## Ga4TeSe3 (P3m1), neutral Ga vacancy (site 1 of 4), pure-element reservoirs, 32-atom supercell
rVV10 results
formation energy E_f: 2.46 eV